{"formula": "rhombohedral ZnMg3S3Se", "sg": "R3m", "case": "keeping the CdMg3S3Se lattice", "xc": "DFT (PBEsol)", "static k value": 8.3}